First-principles data

NiV11O18 in P1 was studied in r2SCAN, for the best-conducting or the mean polarisation (remark: above a zero of ε1 at 1.57 eV that is too damped to count), where its lowest plasmon resonance energy (max-conductivity or avg. polarization) equals 11.44 eV. Within r2SCAN, for the best-conducting or the mean polarisation, HgSbP in P3m1 (remark: above a zero of ε1 at 1.63 eV that is too damped to count) is found to have a lowest plasmon resonance energy (max-conductivity or avg. polarization) of 16.04 eV. HfN in P63/mmc was studied in r2SCAN, for the best-conducting or the mean polarisation (remark: above a zero of ε1 at 0.40 eV that is too damped to count), where its lowest plasmon resonance energy (max-conductivity or avg. polarization) equals 3.31 eV. Within r2SCAN+D4, for the best-conducting or the mean polarisation, Sc4SbTe3 in P63/mmc (remark: above a zero of ε1 at 1.39 eV that is too damped to count) is found to have a lowest plasmon resonance energy (max-conductivity or avg. polarization) of 16.39 eV. Mg2Ir6B in Fm-3m (wavelength: 633, thickness: 10) was studied in PBEsol, for the best-conducting or the mean polarisation (remark: above a zero of ε1 at 4.59 eV that is too damped to count), where its lowest plasmon resonance energy (max-conductivity or avg. polarization) equals 16.31 eV. DyMn2Si2 in I4/mmm was studied in r2SCAN, for the best-conducting or the mean polarisation (remark: above a zero of ε1 at 2.03 eV that is too damped to count), where its lowest plasmon resonance energy (max-conductivity or avg. polarization) equals 17.23 eV. TiNb3Al2C2 in P3m1 was studied in r2SCAN, for the best-conducting or the mean polarisation (remark: above a zero of ε1 at 1.16 eV that is too damped to count), where its lowest plasmon resonance energy (max-conductivity or avg. polarization) equals 19.10 eV. Within r2SCAN, for the best-conducting or the mean polarisation, TiZnGa2 in P4/mmm (remark: above a zero of ε1 at 1.07 eV that is too damped to count) is found to have a lowest plasmon resonance energy (max-conductivity or avg. polarization) of 15.28 eV. Zr2Zn in I4/mmm was studied in r2SCAN, for the best-conducting or the mean polarisation (remark: above a zero of ε1 at 0.68 eV that is too damped to count), where its lowest plasmon resonance energy (max-conductivity or avg. polarization) equals 15.83 eV. Within r2SCAN, for the best-conducting or the mean polarisation, Sc3SbSe2 in C2/c (remark: above a zero of ε1 at 1.48 eV that is too damped to count) is found to have a lowest plasmon resonance energy (max-conductivity or avg. polarization) of 17.37 eV. Within r2SCAN, for the best-conducting or the mean polarisation, GaNb4Se8 in F-43m (remark: above a zero of ε1 at 0.39 eV that is too damped to count) is found to have a lowest plasmon resonance energy (max-conductivity or avg. polarization) of 20.26 eV. Within r2SCAN+rVV10, for the best-conducting or the mean polarisation, Sc2Ni2In in P4/mbm (remark: above a zero of ε1 at 2.23 eV that is too damped to count) is found to have a lowest plasmon resonance energy (max-conductivity or avg. polarization) of 13.66 eV. BiCo2O6 in P-31m (wavelength: 633, thickness: 10) was studied in r2SCAN, for the best-conducting or the mean polarisation (remark: above a zero of ε1 at 1.70 eV that is too damped to count), where its lowest plasmon resonance energy (max-conductivity or avg. polarization) equals 8.27 eV. AgZn5 in P-62m was studied in r2SCAN+rVV10, for the best-conducting or the mean polarisation, where its lowest plasmon resonance energy (max-conductivity or avg. polarization) equals 11.59 eV. 211 MAX phase Hf2AlC was studied in r2SCAN, for the best-conducting or the mean polarisation (remark: above a zero of ε1 at 1.93 eV that is too damped to count), where its lowest plasmon resonance energy (max-conductivity or avg. polarization) equals 17.66 eV. Within r2SCAN, for the best-conducting or the mean polarisation, Y5Si3H in P63/mcm (remark: above a zero of ε1 at 0.58 eV that is too damped to count) is found to have a lowest plasmon resonance energy (max-conductivity or avg. polarization) of 14.66 eV.